Calculated properties

formula	space group	case	theory	remark	result	expt.
intermetallic RuAl12	Im-3	-	MS-PBEl	-	DOS near E_F (about ±0.4 eV) 0.269 states/eV per atom	-
intermetallic Ir3Co4(0 0 1) slab	I4/mmm	12.2 Å thick film	PBEsol	-	DOS near E_F (about ±0.2 eV) 1.503 states/eV per atom; DOS spin polarization near E_F -11.85 %; highest spin magnetic moment among all atomic sites 1.526 μ_B	-
TaSe4 (tantalum selenide)	P4/mcc	(1 1 0) surface, 12.5 Å thick film	HSE06	doubtful	electron work function 4.01 eV	-
InGaAlAs3 (indium gallium aluminum arsenide)	P3m1	(11-20) surface, 4.1 Å thick film	PBEsol	-	calculated electronic band gap 1.64 eV	-
intermetallic RuCoNi2(11-20) slab	R-3m	3.8 Å thick film	HSE06	doubtful: it includes the strain energy of another functional's geometry	specific surface energy 1.73 J m⁻²	-
intermetallic FeGa3	P4_2/mnm	Pb_Ga center (2-fold site), dopant: Pb, 4.17%	r2SCAN	doubtful	lattice constant a 6.252 angstrom; unit-cell edge length c 6.506 angstrom; average bond length at the dopant site (2 nearest neighbors) 2.482 angstrom; change in cell volume per atom 2.344 %	-
zinc-blende ZnSe	-	Ni_Zn center, dopant: Ni, 25%	r2SCANh	doubtful: the run may have ended in a false, metastable or unconverged electronic or spin state	calculated maximum gap around the Fermi energy 0.772 eV; calculated gap between the highest occupied and lowest unoccupied levels 0.772 eV; highest spin magnetic moment among all atomic sites 1.571 μ_B	undoped ZnSe (F-43m): band gap = 2.58 eV (298 K)
Na3VF6 (sodium vanadium fluoride)	P2_1/c	Hf_V center, sublattice concentration 1/4	SOGGA	doubtful: it includes the strain energy of another functional's geometry	substitutional energy -3.51 eV	-
ordered In0.75Ga0.25Te0.5Se0.5	Pm	-	r2SCAN+D3(BJ)	-	direction-averaged hole mass m_h (harmonic mean) 0.209 m0; alloy formation enthalpy from the R3m parent compounds In3GaSe4 and In3GaTe4 10.28 meV atom⁻¹	-
intermetallic Zr4Ru	P-1	-	HSE06	-	calculated electronic band gap 0.00 eV	-
ZrV2SnSe8 (zirconium vanadium tin selenide)	P2/m	-	SOGGA	-	DOS near E_F (about ±0.4 eV) 0.635 states/eV per atom; DOS spin polarization near E_F 58.80 %; highest spin magnetic moment among all atomic sites 1.293 μ_B	-
Y6As2SbBi3	P-1	neutral V_Y center (next to 3 As and 3 Bi), cell size N_atoms = 36	LDA	-	DOS near E_F (about ±0.4 eV) 0.300 states/eV per atom	-
InAl2N2As	Cm	P_N center (site 1 of 4), sublattice concentration 1/12	r2SCAN+SOC	-	DOS near E_F (about ±0.4 eV) 0.041 states/eV per atom	-
Y2PtN2	I4/mmm	neutral Pt-on-Y antisite, 25-atom cell	PBEsol	-	DOS near E_F (about ±0.4 eV) 0.336 states/eV per atom	-
ordered PbS0.5Se0.5(1 1 0) slab	I4_1/amd	4.2 Å thick film	optB88-vdW	doubtful: it includes the strain energy of another functional's geometry	specific surface energy 0.39 J m⁻²	-
LiLa2FeO6 (lithium lanthanum iron oxide)	R-3	Ba_La center, sublattice concentration 1/8	OFR2	not the ground state	net magnetic moment of the simulation cell (spin only) 13 μ_B; highest spin magnetic moment among all atomic sites 2.286 μ_B	-